Computed values

Ba2SnAsP [P21/m] by r2SCAN+rVV10 => stiffness matrix element C46 1.4 GPa
Ba3LaO4 [C2/m] by r2SCAN => stiffness matrix element C44 41.8 GPa, stiffness matrix element C55 42.2 GPa, stiffness matrix element C66 46.0 GPa, stiffness matrix element C15 -2.1 GPa, stiffness matrix element C25 -5.6 GPa, stiffness matrix element C35 1.0 GPa
steedeite (NaMn2H2Si3BO11) by r2SCAN+U => stiffness matrix element C44 36.8 GPa, stiffness matrix element C55 42.7 GPa, stiffness matrix element C66 50.2 GPa, stiffness matrix element C14 -11.9 GPa, stiffness matrix element C15 -4.4 GPa, stiffness matrix element C16 -2.0 GPa
Zr2ZnN [P63/mmc] by r2SCAN => stiffness matrix element C11 274 GPa, stiffness matrix element C12 83.4 GPa, stiffness matrix element C13 74.9 GPa, stiffness matrix element C33 226 GPa, stiffness matrix element C44 67.5 GPa
C12H26Cl2N2O2 [P-1] by r2SCAN+rVV10 => stiffness matrix element C44 10.4 GPa, stiffness matrix element C55 6.5 GPa, stiffness matrix element C66 10.7 GPa, stiffness matrix element C14 0.6 GPa, stiffness matrix element C15 -1.3 GPa, stiffness matrix element C16 -5.9 GPa
Zr2Au [C2/m] by r2SCAN => stiffness matrix element C11 151 GPa, stiffness matrix element C12 78.8 GPa, stiffness matrix element C13 124 GPa, stiffness matrix element C22 175 GPa, stiffness matrix element C23 103 GPa, stiffness matrix element C33 176 GPa
ZnNiP2O7 [P-1] by r2SCAN+U => stiffness matrix element C45 -8.3 GPa, stiffness matrix element C46 2.3 GPa, stiffness matrix element C56 -1.9 GPa
Y4CoSe2S [P2/m] by r2SCAN => stiffness matrix element C44 56.9 GPa, stiffness matrix element C55 53.9 GPa, stiffness matrix element C66 45.1 GPa, stiffness matrix element C15 -8.3 GPa, stiffness matrix element C25 17.8 GPa, stiffness matrix element C35 2.2 GPa
Ca2LaBiO6 [P21/c] by r2SCAN => stiffness matrix element C44 49.2 GPa, stiffness matrix element C55 52.2 GPa, stiffness matrix element C66 56.8 GPa, stiffness matrix element C15 6.4 GPa, stiffness matrix element C25 14.7 GPa, stiffness matrix element C35 -12.8 GPa
La11Ni4Ge6 [C2/m] by r2SCAN => stiffness matrix element C44 38.7 GPa, stiffness matrix element C55 18.9 GPa, stiffness matrix element C66 28.5 GPa, stiffness matrix element C15 -6.7 GPa, stiffness matrix element C25 2.6 GPa, stiffness matrix element C35 -1.7 GPa
Ag2GaCrO4 [P-3m1] by r2SCAN+U => stiffness matrix element C11 255 GPa, stiffness matrix element C12 87.6 GPa, stiffness matrix element C13 91.9 GPa, stiffness matrix element C33 432 GPa, stiffness matrix element C44 14.4 GPa, stiffness matrix element C14 1.8 GPa
nickelaustinite CaNi(AsO4)(OH) by r2SCAN+U => stiffness matrix element C44 52.7 GPa, stiffness matrix element C55 51.4 GPa, stiffness matrix element C66 49.9 GPa
GdMoB4 [Pbam] by r2SCAN => stiffness matrix element C11 486 GPa, stiffness matrix element C12 74.9 GPa, stiffness matrix element C13 102 GPa, stiffness matrix element C22 481 GPa, stiffness matrix element C23 110 GPa, stiffness matrix element C33 412 GPa
YMoN3 [Cmcm] by r2SCAN => stiffness matrix element C11 316 GPa, stiffness matrix element C12 120 GPa, stiffness matrix element C13 103 GPa, stiffness matrix element C22 230 GPa, stiffness matrix element C23 60.4 GPa, stiffness matrix element C33 301 GPa
SrCaZnAs2 [Cmc21] by r2SCAN+rVV10 => stiffness matrix element C11 123 GPa, stiffness matrix element C12 39.2 GPa, stiffness matrix element C13 29.0 GPa, stiffness matrix element C22 93.9 GPa, stiffness matrix element C23 34.5 GPa, stiffness matrix element C33 59.8 GPa
Ba5Ru2O10 [C2221] by r2SCAN => stiffness matrix element C44 33.8 GPa, stiffness matrix element C55 38.2 GPa, stiffness matrix element C66 32.4 GPa